1. Gd-doped polar orthorhombic HfO2 (Pca2₁) with Gd on 6.25% of cation sites and charge-compensating vacancies on 1.56% of O sites, (111) film at +1% biaxial strain, one quasi-random Hf30Gd2O63 cell, uniform polarization reversal with the polar and spacer layers swapping roles: DFT-r2SCAN (remark: the same calculation in r2SCAN+rVV10 missed its lab check; another path to the same state is lower; real films switch at far lower fields) intrinsic switching field from the maximum slope of the energy path, forward 13.2 MV/cm, intrinsic coercive field from the maximum slope of the switching path, backward 12.0 MV/cm
2. Y-doped polar orthorhombic HfO2 (Pca2₁) with Y on 12.5% of cation sites and charge-compensating vacancies on 3.12% of O sites, (111) film at +2% biaxial strain, one quasi-random Hf28Y4O62 cell, uniform polarization reversal through the tetragonal structure: DFT-PBEsol (remark: the same calculation in r2SCAN+rVV10 missed its lab check; real films switch at far lower fields) intrinsic switching field from the maximum slope of the energy path, forward 4.7 MV/cm, intrinsic coercive field from the maximum slope of the switching path, backward 2.3 MV/cm
3. ZrO2:(Ca,Ta) in the polar Pca2₁ phase, on 6.25% and 12.5% of cation sites respectively, stress-free, one quasi-random Zr26Ta4Ca2O64 cell, uniform polarization reversal with the polar and spacer layers swapping roles: r2SCAN+rVV10 (remark: this method missed its lab check; the saddle didn't fully converge; another path to the same state is lower; real films switch at far lower fields) intrinsic switching field from the maximum slope of the energy path, forward 8.2 MV/cm, intrinsic coercive field from the maximum slope of the switching path, backward 10.0 MV/cm
4. polar orthorhombic (Pca21) Hf0.5Zr0.5O2 with Sr on 3.12% of the cation sites and compensating vacancies on 1.56% of the O sites, (001) film at +1% biaxial strain, one quasi-random Zr16Hf15SrO63 cell, uniform polarization reversal with the polar and spacer layers swapping roles: DFT (LDA) (remark: the same calculation in r2SCAN+rVV10 missed its lab check; real films switch at far lower fields) intrinsic switching field from the maximum slope of the energy path, forward 19.2 MV/cm, intrinsic coercive field from the maximum slope of the switching path, backward 13.9 MV/cm
5. (Zn, Ti)-codoped w-GaN with Zn on 8.33% and Ti on 8.33% of cation sites, (0001) film at 0% biaxial strain, one quasi-random Ga40Zn4Ti4N48 cell, uniform polarization reversal through the layered hexagonal structure: DFT (LDA) (remark: the same calculation in r2SCAN+rVV10 missed its lab check; real films switch at far lower fields) intrinsic switching field from the maximum slope of the energy path, forward 37.4 MV/cm, intrinsic coercive field from the maximum slope of the switching path, backward 36.8 MV/cm
6. wurtzite AlN with Si on 8.33% of the cation sites and C on 8.33% of the anion sites, stress-free, one quasi-random Al44Si4C4N44 cell, uniform polarization reversal through the layered hexagonal structure: DFT-r2SCAN (remark: the same calculation in r2SCAN+rVV10 missed its lab check; real films switch at far lower fields) intrinsic switching field from the maximum slope of the energy path, forward 31.8 MV/cm, intrinsic coercive field from the maximum slope of the switching path, backward 32.2 MV/cm
7. wurtzite Al0.75Sc0.25N doped with Hf (6.25% of cation sites), charge-compensated by cation vacancies (2.08% of cation sites), (0001) film at 0% biaxial strain, one quasi-random Al32Sc12Hf3N48 cell, uniform polarization reversal through the layered hexagonal structure: r2SCAN+rVV10 (remark: this method missed its lab check; real films switch at far lower fields) intrinsic switching field from the maximum slope of the energy path, forward 20.3 MV/cm, intrinsic coercive field from the maximum slope of the switching path, backward 19.7 MV/cm
8. Pca21-phase ZrO2 doped with 3.12% La and 3.12% Sc (cation-site basis) and containing 1.56% compensating O vacancies (O-site basis), stress-free, one quasi-random Zr30LaScO63 cell, uniform polarization reversal through the tetragonal structure: DFT-r2SCAN (remark: the same calculation in r2SCAN+rVV10 missed its lab check; real films switch at far lower fields) intrinsic switching field from the maximum slope of the energy path, forward 8.5 MV/cm, intrinsic coercive field from the maximum slope of the switching path, backward 4.6 MV/cm
9. (Ga, Y)-codoped w-AlN with Ga on 16.7% and Y on 16.7% of cation sites, stress-free, one quasi-random Al32Ga8Y8N48 cell, uniform polarization reversal through the layered hexagonal structure: DFT-r2SCAN (remark: the same calculation in r2SCAN+rVV10 missed its lab check; real films switch at far lower fields) intrinsic switching field from the maximum slope of the energy path, forward 30.4 MV/cm, intrinsic coercive field from the maximum slope of the switching path, backward 30.4 MV/cm
10. ZrO2:(Sr,Mo) in the polar Pca2₁ phase, on 6.25% and 6.25% of cation sites respectively, stress-free, one quasi-random Zr28Sr2Mo2O64 cell, uniform polarization reversal through the tetragonal structure: DFT-PBEsol (remark: the same calculation in r2SCAN+rVV10 missed its lab check; probably an upper bound; real films switch at far lower fields) intrinsic switching field from the maximum slope of the energy path, forward 8.4 MV/cm, intrinsic coercive field from the maximum slope of the switching path, backward 8.9 MV/cm
11. polar o-Hf0.5Zr0.5O2 co-doped with cation-site La (3.12%) and anion-site F (1.56%), stress-free, one quasi-random Zr16Hf15LaO63F cell, uniform polarization reversal with oxygen crossing the cation planes, through Pbcm: r2SCAN+rVV10 (remark: this method missed its lab check; real films switch at far lower fields) intrinsic switching field from the maximum slope of the energy path, forward 15.0 MV/cm, intrinsic coercive field from the maximum slope of the switching path, backward 15.0 MV/cm
12. polar orthorhombic (Pca21) Hf0.5Zr0.5O2 with Lu on 6.25% of the cation sites and compensating vacancies on 1.56% of the O sites, (001) film at +2% biaxial strain, one quasi-random Hf15Zr15Lu2O63 cell, uniform polarization reversal with oxygen crossing the cation planes, through Pbcm: DFT-PBEsol (remark: the same calculation in r2SCAN+rVV10 missed its lab check; real films switch at far lower fields) intrinsic switching field from the maximum slope of the energy path, forward 16.9 MV/cm, intrinsic coercive field from the maximum slope of the switching path, backward 16.1 MV/cm
13. (Mg, Ti)-codoped w-GaN with Mg on 8.33% and Ti on 8.33% of cation sites, (0001) film at -2% biaxial strain, one quasi-random Ga40Mg4Ti4N48 cell, uniform polarization reversal through the layered hexagonal structure: DFT (LDA) (remark: the same calculation in r2SCAN+rVV10 missed its lab check; real films switch at far lower fields) intrinsic switching field from the maximum slope of the energy path, forward 44.9 MV/cm, intrinsic coercive field from the maximum slope of the switching path, backward 42.4 MV/cm
14. polar o-phase ZrO2 (Pca2_1) doped with Sr on 3.12% of cation sites, with 1.56% of the O sites vacant for charge compensation and a further 3.12% vacant uncompensated, stress-free, one quasi-random Zr31SrO61 cell, uniform polarization reversal through the tetragonal structure: r2SCAN+rVV10 (remark: this method missed its lab check; real films switch at far lower fields) intrinsic switching field from the maximum slope of the energy path, forward 7.5 MV/cm, intrinsic coercive field from the maximum slope of the switching path, backward 4.1 MV/cm
15. In-doped polar orthorhombic HfO2 (Pca2₁) with In on 6.25% of cation sites and charge-compensating vacancies on 1.56% of O sites, (001) film at +2% biaxial strain, one quasi-random Hf30In2O63 cell, uniform polarization reversal with the polar and spacer layers swapping roles: DFT (LDA) (remark: the same calculation in r2SCAN+rVV10 missed its lab check; real films switch at far lower fields) intrinsic switching field from the maximum slope of the energy path, forward 35.8 MV/cm, intrinsic coercive field from the maximum slope of the switching path, backward 39.0 MV/cm
16. polar orthorhombic (Pca21) ZrO2 with Ce on 12.5% of the cation sites, (001) film at +2% biaxial strain, one quasi-random Zr28Ce4O64 cell, uniform polarization reversal with the polar and spacer layers swapping roles: DFT-r2SCAN (remark: the same calculation in r2SCAN+rVV10 missed its lab check; real films switch at far lower fields) intrinsic switching field from the maximum slope of the energy path, forward 17.0 MV/cm, intrinsic coercive field from the maximum slope of the switching path, backward 20.2 MV/cm